Relaxed structures from a DFT study of Hf(NH3)I2 adsorbed on Hf/N-terminated HfN(100)

They can include metastable forms and reference structures, such as a clean host or a free molecule. Learned potentials proposed many of the starting structures, and made any amorphous part.

A slab (H3Hf41I2N41), relaxed in rev-vdW-DF2 with the first 40 atoms held:
87
Lattice="10.1277 0 0 0 10.1277 0 0 0 25" pbc="T T F"
N 0.01 0 6
Hf 5.074 0 6
N 3.048 1.013 6
Hf 8.112 1.013 6
Hf 1.023 2.026 6
N 6.087 2.026 6
Hf 4.061 3.038 6
N 9.125 3.038 6
N 2.035 4.051 6
Hf 7.099 4.051 6
Hf 0.01 5.064 6
N 5.074 5.064 6
Hf 3.048 6.077 6
N 8.112 6.077 6
N 1.023 7.089 6
Hf 6.087 7.089 6
N 4.061 8.102 6
Hf 9.125 8.102 6
Hf 2.035 9.115 6
N 7.099 9.115 6
Hf 0.01 0 8.265
N 5.074 0 8.265
Hf 3.048 1.013 8.265
N 8.112 1.013 8.265
N 1.023 2.026 8.265
Hf 6.087 2.026 8.265
N 4.061 3.038 8.265
Hf 9.125 3.038 8.265
Hf 2.035 4.051 8.265
N 7.099 4.051 8.265
N 0.01 5.064 8.265
Hf 5.074 5.064 8.265
N 3.048 6.077 8.265
Hf 8.112 6.077 8.265
Hf 1.023 7.089 8.265
N 6.087 7.089 8.265
Hf 4.061 8.102 8.265
N 9.125 8.102 8.265
N 2.035 9.115 8.265
Hf 7.099 9.115 8.265
Hf 8.126 1.009 10.515
Hf 1.03 2.002 10.521
Hf 4.053 3.029 10.517
Hf 7.101 4.052 10.522
Hf 0.019 5.076 10.519
Hf 3.038 6.103 10.525
Hf 6.073 7.095 10.514
Hf 9.155 8.106 10.523
Hf 5.046 10.122 10.519
N 3.044 1.011 10.587
N 6.087 2.018 10.559
N 9.132 3.04 10.556
N 2.036 4.051 10.568
N 5.067 5.063 10.557
N 8.111 6.084 10.559
N 1.027 7.091 10.578
N 4.058 8.105 10.562
Hf 2.034 9.113 10.649
N 7.1 9.115 10.56
N 0.012 10.124 10.56
Hf 6.095 2.038 12.7
Hf 9.119 3.042 12.701
Hf 2.036 4.052 12.711
Hf 5.08 5.059 12.7
Hf 8.105 6.065 12.702
Hf 7.099 9.115 12.698
N 5.107 0.021 12.781
Hf 10.108 0.026 12.808
Hf 3.068 1.049 12.827
N 8.079 1.027 12.776
N 1.018 2.063 12.785
N 3.063 6.04 12.788
Hf 1.004 7.054 12.846
N 6.118 7.075 12.776
Hf 4.097 8.092 12.808
N 9.084 8.089 12.787
N 2.035 9.117 12.841
N 4.063 3.047 12.857
N 7.1 4.052 12.851
N 0.009 5.055 12.859
Hf 1.992 9.031 14.985
I 9.754 0.359 15.772
I 4.585 8.032 15.773
H 0.474 7.824 17.148
N 1.481 8.006 17.093
H 1.968 7.108 17.167
H 1.737 8.563 17.919

A slab (H3Hf41I2N41), relaxed in rev-vdW-DF2 with the first 40 atoms held:
87
Lattice="10.1277 0 0 0 10.1277 0 0 0 25" pbc="T T F"
N 0.01 0 6
Hf 5.074 0 6
N 3.048 1.013 6
Hf 8.112 1.013 6
Hf 1.023 2.026 6
N 6.087 2.026 6
Hf 4.061 3.038 6
N 9.125 3.038 6
N 2.035 4.051 6
Hf 7.099 4.051 6
Hf 0.01 5.064 6
N 5.074 5.064 6
Hf 3.048 6.077 6
N 8.112 6.077 6
N 1.023 7.089 6
Hf 6.087 7.089 6
N 4.061 8.102 6
Hf 9.125 8.102 6
Hf 2.035 9.115 6
N 7.099 9.115 6
Hf 0.01 0 8.265
N 5.074 0 8.265
Hf 3.048 1.013 8.265
N 8.112 1.013 8.265
N 1.023 2.026 8.265
Hf 6.087 2.026 8.265
N 4.061 3.038 8.265
Hf 9.125 3.038 8.265
Hf 2.035 4.051 8.265
N 7.099 4.051 8.265
N 0.01 5.064 8.265
Hf 5.074 5.064 8.265
N 3.048 6.077 8.265
Hf 8.112 6.077 8.265
Hf 1.023 7.089 8.265
N 6.087 7.089 8.265
Hf 4.061 8.102 8.265
N 9.125 8.102 8.265
N 2.035 9.115 8.265
Hf 7.099 9.115 8.265
Hf 8.103 1 10.519
Hf 1.021 2.025 10.522
Hf 4.069 3.048 10.517
Hf 7.092 4.074 10.521
Hf 10.124 5.068 10.514
Hf 3.076 6.082 10.519
Hf 9.095 8.098 10.523
Hf 2.049 9.11 10.514
Hf 5.084 10.101 10.525
N 3.055 1.013 10.557
N 6.086 2.025 10.568
N 9.118 3.036 10.556
N 2.035 4.058 10.559
N 5.079 5.065 10.587
N 8.11 6.08 10.561
N 1.022 7.089 10.561
Hf 6.088 7.091 10.65
N 4.064 8.099 10.562
N 7.095 9.113 10.579
N 0.011 10.12 10.559
Hf 0.017 0.012 12.702
Hf 3.042 1.018 12.7
Hf 6.087 2.024 12.711
Hf 9.131 3.034 12.701
Hf 2.027 4.038 12.7
Hf 1.023 7.089 12.698
N 5.059 0.036 12.789
N 7.104 4.013 12.785
N 0.043 5.05 12.775
Hf 5.055 5.028 12.828
N 3.014 6.055 12.78
Hf 8.142 6.051 12.808
N 6.087 7.087 12.841
Hf 4.026 8.112 12.809
N 9.165 8.115 12.787
N 2.004 9.129 12.775
Hf 7.118 9.149 12.847
N 8.113 1.021 12.859
N 1.022 2.024 12.852
N 4.059 3.03 12.857
Hf 6.126 7.167 14.988
I 8.497 5.713 15.77
I 3.531 8.169 15.771
N 6.613 8.149 17.124
H 7.62 8.318 17.207
H 6.132 9.05 17.209
H 6.331 7.574 17.929

A slab (H3Hf41I2N41), relaxed in rev-vdW-DF2 with the first 40 atoms held:
87
Lattice="10.1277 0 0 0 10.1277 0 0 0 25" pbc="T T F"
N 0.01 0 6
Hf 5.074 0 6
N 3.048 1.013 6
Hf 8.112 1.013 6
Hf 1.023 2.026 6
N 6.087 2.026 6
Hf 4.061 3.038 6
N 9.125 3.038 6
N 2.035 4.051 6
Hf 7.099 4.051 6
Hf 0.01 5.064 6
N 5.074 5.064 6
Hf 3.048 6.077 6
N 8.112 6.077 6
N 1.023 7.089 6
Hf 6.087 7.089 6
N 4.061 8.102 6
Hf 9.125 8.102 6
Hf 2.035 9.115 6
N 7.099 9.115 6
Hf 0.01 0 8.265
N 5.074 0 8.265
Hf 3.048 1.013 8.265
N 8.112 1.013 8.265
N 1.023 2.026 8.265
Hf 6.087 2.026 8.265
N 4.061 3.038 8.265
Hf 9.125 3.038 8.265
Hf 2.035 4.051 8.265
N 7.099 4.051 8.265
N 0.01 5.064 8.265
Hf 5.074 5.064 8.265
N 3.048 6.077 8.265
Hf 8.112 6.077 8.265
Hf 1.023 7.089 8.265
N 6.087 7.089 8.265
Hf 4.061 8.102 8.265
N 9.125 8.102 8.265
N 2.035 9.115 8.265
Hf 7.099 9.115 8.265
Hf 8.12 1.023 10.518
Hf 1.016 2.049 10.521
Hf 4.047 3.042 10.514
Hf 7.127 4.057 10.519
Hf 3.018 6.072 10.523
Hf 6.1 7.084 10.514
Hf 9.135 8.076 10.525
Hf 2.027 9.102 10.519
Hf 5.072 10.127 10.522
N 0.01 -0.001 10.568
N 3.041 1.011 10.556
N 6.086 2.032 10.559
N 9.13 3.04 10.586
N 2.033 4.055 10.561
Hf 0.011 5.066 10.649
N 5.073 5.063 10.561
N 8.115 6.074 10.562
N 1.018 7.088 10.579
N 4.062 8.094 10.559
N 7.106 9.116 10.557
Hf 0.009 -0.001 12.711
Hf 3.054 1.009 12.701
Hf 6.078 2.012 12.7
Hf 5.075 5.063 12.698
Hf 4.068 8.114 12.702
Hf 7.093 9.12 12.7
N 1.028 1.987 12.785
N 4.094 3.025 12.776
Hf 9.106 3.003 12.828
Hf 2.064 4.026 12.808
N 7.065 4.03 12.78
N 0.01 5.061 12.841
N 3.089 6.089 12.787
Hf 8.077 6.086 12.809
Hf 1.04 7.123 12.846
N 6.055 7.104 12.775
N 9.11 8.138 12.788
N 8.11 1.004 12.858
N 2.036 9.123 12.859
N 5.073 10.127 12.853
Hf 0.049 5.141 14.986
I 2.417 3.685 15.771
I 7.582 6.14 15.771
N 0.545 6.143 17.11
H 1.553 6.31 17.184
H 0.068 7.047 17.183
H 0.266 5.583 17.926
